Sr2BiNbO6 [Amm2]
functional: r²SCAN+rVV10
formation energy: -2.57 eV atom⁻¹

LiBiO2 [I41/amd]
functional: GGA-PBE
formation energy: -1.35 eV atom⁻¹

SrRuSe3 [Imma]
functional: r²SCAN
remark: doubtful: it includes the strain energy of another functional's geometry
formation energy: -0.80 eV atom⁻¹

Pb4SSe2Te [Pm]
functional: rev-vdW-DF2
formation energy: -0.51 eV atom⁻¹

Rb2KMnF7 [P4/mbm]
functional: PBE+U
formation energy: -2.90 eV atom⁻¹

Li2HgI4 [I-4]
functional: PET-OMat-S+D3(BJ) (machine-learned potential)
formation energy: -1.07 eV atom⁻¹

NaInH4 [R-3m]
functional: PBEsol+D3(BJ)
formation energy: 0.17 eV atom⁻¹

plumbous sulfate (PbSO4) [Pmn21]
functional: SevenNet-0 (machine-learned potential)
formation energy: -1.49 eV atom⁻¹
measured: PbSO4 (orthorhombic, Pnma): formation enthalpy = -920 kJ/mol

TaW3O8 [Pmmm]
functional: GGA-PBE
formation energy: -2.01 eV atom⁻¹

Ba2CdGeO5 [Pmm2]
functional: r²SCAN
formation energy: -2.06 eV atom⁻¹

BaCaZr2O6 [Amm2]
functional: GGA-PBEsol
formation energy: -3.33 eV atom⁻¹

ZrSnSe4 [P-3m1]
functional: PET-MAD-S 1.6 (machine-learned potential)
remark: doubtful: it includes the strain energy of another functional's geometry
formation energy: -0.98 eV atom⁻¹

Sr2LaRuO6 [R-3]
functional: AM05
remark: doubtful: it includes the strain energy of another functional's geometry
formation energy: -2.42 eV atom⁻¹

YCo2Si2 [I4/mmm]
functional: r²SCAN
remark: doubtful: it includes the strain energy of another functional's geometry
formation energy: -0.79 eV atom⁻¹

In2GaN2Sb [P3m1]
functional: PET-OMAD-S (machine-learned potential)
formation energy: 0.01 eV atom⁻¹

Ti2TaAl5 [Pmm2]
functional: GGA-PBE
remark: doubtful: it includes the strain energy of another functional's geometry
formation energy: -0.35 eV atom⁻¹